DFT-PBEsol run on Ge4S2SeTe (R3m, #160) finished: effective mass of electrons = 0.14 m₀
DFT-PBEsol run on Fe3Pt2Pd3 (P-4m2) finished: DOS near EF (about ±0.4 eV) = 0.933 states/eV per atom, electron spin polarization in an energy window around EF = -41.94 %, maximum local spin moment = 3.011 μ_B
DFT-PBEsol run on Sr-Rh-Zn compound SrRhZn (P4/nmm, #129), (1 0 0) facet, slab thickness = 6.7 Å finished: DOS near EF (about ±0.2 eV) = 0.407 states/eV per atom
DFT-PBEsol run on Si4CGe3 (I-42m), (100) surface, 10.5 Å film finished: ionization potential = 4.86 eV
Stillinger-Weber (force field) run on Cd3S2Se (Cc, #9), (0 1 0) facet, slab thickness = 10.9 Å finished: surface formation energy = 0.75 J/m²
r²SCAN+D3(BJ) run on KCO2H (Cmcm, #63), (0 1 0) facet, slab thickness = 10.2 Å finished: electron affinity (EA) = 2.23 eV
DFT-HSE06 run on SC16 gallium(III) arsenide, substitutional P on the Ga site (PGa), substitution level 1/16 (remark: doubtful: it includes the strain energy of another functional's geometry) finished: ΔE_sub = 1.70 eV
GAM run on Ru-Co-Ni-Al compound RuCo2Ni3Al6 (I4mm, #107) finished: DOS near EF (about ±0.4 eV) = 0.456 states/eV per atom, electron spin polarization in an energy window around EF = -7.98 %, maximum local spin moment = 0.825 μ_B